Calculated properties

| compound | case | method | remark | dissociation energy at 0 K [eV] |
|---|---|---|---|---|
| the gas-phase dissociation Ni(CO)2(PH3) → Ni(CO)2 + PH3 | - | r2SCAN-D4//ωB97X-D3(BJ) | not checked against measurements | 1.33 |
| dissociation of gaseous W(CO)(NO) into W(CO) and NO | - | B2GP-PLYP-D3(BJ)//ωB97X-D3(BJ) | not checked against measurements; spin-contaminated; a ground state's spin is unsure | 3.54 |
| reaction BBr(g) → B(g) + Br(g) | - | PBE0-D3(BJ)//ωB97X-D3(BJ) | not checked against measurements | 4.41 |
| the gas-phase dissociation GeI → Ge + I | - | r2SCAN-D4//ωB97X-D3(BJ) | not checked against measurements; an atom's spin-orbit lowering may be too small | 3.02 |
| gas-phase dissociation Zr(NH2)2(NMe2) → Zr(NH2)(NMe2) + NH2 | - | r2SCAN-D4//ωB97X-D3(BJ) | not checked against measurements; a ground state's spin is unsure | 4.38 |
| dissociation of gaseous La(OH)3 into La(OH)2 and OH | - | r2SCAN-D4//ωB97X-D3(BJ) | not checked against measurements | 5.02 |
| dissociation of gaseous WO2(NH2) into WO2 and NH2 | - | PBE0-D3(BJ)//ωB97X-D3(BJ) | not checked against measurements | 4.65 |
| gas-phase dissociation BH(OMe)2 → BH(OMe) + OCH3 | - | PBE0-D3(BJ)//ωB97X-D3(BJ) | not checked against measurements | 5.57 |
| gas-phase dissociation In(O)Me → InMe + O | - | r2SCAN-D4//ωB97X-D3(BJ) | not checked against measurements | 3.61 |
| gas-phase dissociation HfCl4(NMe3) → HfCl4 + NMe3 | - | ωB97M-V//ωB97X-D3(BJ) | not checked against measurements | 1.11 |
| CCl2I + Cl channel of gas-phase CCl3I dissociation | - | CCSD(T)//ωB97X-D3(BJ) | not checked against measurements | 2.86 |
| gas-phase dissociation BMe3(NCMe) → BMe3 + MeCN | NCMe: acetonitrile | CCSD(T)//ωB97X-D3(BJ) | not checked against measurements | 0.15 |
| the gas-phase dissociation NbF5 → NbF4 + F | - | B2GP-PLYP-D3(BJ)//ωB97X-D3(BJ) | not checked against measurements | 5.30 |
| CCl + Cl channel of gas-phase CCl2 dissociation | - | ωB97M-V//ωB97X-D3(BJ) | not checked against measurements | 3.36 |
| dissociation of gaseous SiO(OH) into SiO and OH | - | PBE0-D3(BJ)//ωB97X-D3(BJ) | not checked against measurements | 2.71 |
| gas-phase dissociation Te(NMe2)(OH) → Te(NMe2) + OH | - | B2GP-PLYP-D3(BJ)//ωB97X-D3(BJ) | not checked against measurements | 2.67 |
| gas-phase dissociation CoEt(CO)3 → CoEt(CO)2 + CO | - | ωB97M-V//ωB97X-D3(BJ) | not checked against measurements | 0.94 |
| the gas-phase dissociation Me2S2 → SMe + SMe | parent molecule: dimethyl disulfide | B2GP-PLYP-D3(BJ)//ωB97X-D3(BJ) | not checked against measurements | 2.63 |
| gas-phase dissociation Rh(Me-amd)(CO)2 → Rh(CO)2 + Me-amd | Me-amd: N,N'-dimethylacetamidinato | PBE0-D3(BJ)//ωB97X-D3(BJ) | not checked against measurements | 3.74 |
| gas-phase dissociation GaCl(OMe) → GaCl + OCH3 | - | B2GP-PLYP-D3(BJ)//ωB97X-D3(BJ) | not checked against measurements | 1.53 |
| gas-phase dissociation SnH2Me2 → SnHMe2 + H | - | PBE0-D3(BJ)//ωB97X-D3(BJ) | not checked against measurements | 3.12 |
| SiHFI + I channel of gas-phase SiHFI2 dissociation | - | B2GP-PLYP-D3(BJ)//ωB97X-D3(BJ) | not checked against measurements | 3.13 |
| gas-phase dissociation RhCp(CO)(OH2) → RhCp(OH2) + CO | - | B2GP-PLYP-D3(BJ)//ωB97X-D3(BJ) | not checked against measurements | 2.50 |
| gas-phase dissociation GaMe2(GeH3) → GaMe(GeH3) + CH3 | - | CCSD(T)//ωB97X-D3(BJ) | not checked against measurements | 3.17 |
| dissociation of gaseous SnO(OH) into SnO and OH | - | B2GP-PLYP-D3(BJ)//ωB97X-D3(BJ) | not checked against measurements | 1.67 |
| the gas-phase dissociation TaO(NH2)2 → TaO(NH2) + NH2 | - | PBE0-D3(BJ)//ωB97X-D3(BJ) | not checked against measurements | 4.61 |
| the gas-phase dissociation Nb(SH) → Nb + SH | - | r2SCAN-D4//ωB97X-D3(BJ) | not checked against measurements | 3.55 |
| MoO + H channel of gas-phase Mo(O)H dissociation | - | ωB97M-V//ωB97X-D3(BJ) | not checked against measurements | 3.00 |
| gas-phase dissociation ScCl2(SMe) → ScCl(SMe) + Cl | - | CCSD(T)//ωB97X-D3(BJ) | not checked against measurements | 5.58 |
| gas-phase dissociation B(NMe2) → B + NMe2 | - | B2GP-PLYP-D3(BJ)//ωB97X-D3(BJ) | not checked against measurements | 5.14 |
| InH2(CO) + H channel of gas-phase InH3(CO) dissociation | - | PBE0-D3(BJ)//ωB97X-D3(BJ) | not checked against measurements | 2.93 |
| gas-phase dissociation TaCl5(PMe3) → TaCl5 + PMe3 | - | ωB97M-V//ωB97X-D3(BJ) | not checked against measurements | 1.42 |